Computed values

HSE06 predicts that F1 H3 Lu4 O4 (space group Pm, No. 6) has an average distance d$_{avg}$ from H to the 10 nearest atoms of 2.469 Å and an average distance d$_{avg}$ from F to the 10 nearest atoms of 2.492 Å.
HSE06 predicts that Lu4O4HF3 (space group Pm) has an average distance d$_{avg}$ from H to the 10 nearest atoms of 2.497 Å and an average distance d$_{avg}$ from F to the 10 nearest atoms of 2.523 Å.